First-principles data

Calculations on Al on Si's site next to As on Si's site in α-quartz SiO2 (P3221) (charge +1, spin 1/2, about C1 symmetry, nucleus: O with 2 Si at 1.59 to 1.63 Å, 2.58 Å from the atom with the most spin) with PBEsol on HSE06 geometries (remark: HSE06, which gave the structure, may spread the hole too far) yield a ¹⁷O A_iso of -1.43 MHz, a ¹⁷O dipolar hyperfine coupling T (A∥ = a_iso + 2T) of -13.4 MHz, a ¹⁷O quadrupole coupling constant of -4.87 MHz and a Voronoi atomic spin population ρ of 0.082 electrons.